DFT results

## PdNiAl3 (P3m1), (11-20) surface, 4.1 Å film
EAM (force field) results
surface formation energy: 1.08 J m⁻²

## trigonal Sn2GeSTe2 (P3m1), (11-20) surface, 6.3 Å film
MACE-MPA-0 (machine-learned potential) results
surface formation energy: 0.30 J m⁻²

## tetragonal barium tritelluride (P-421m), (100) surface, 7.9 Å film
GGA-PBE results
remark: doubtful: it includes the strain energy of another functional's geometry
surface formation energy: 0.08 J m⁻²

## rhombohedral ordered Sc0.5Al0.5N (R-3m), (11-20) surface, 7.6 Å film
GGA-PBE results
surface formation energy: 2.65 J m⁻²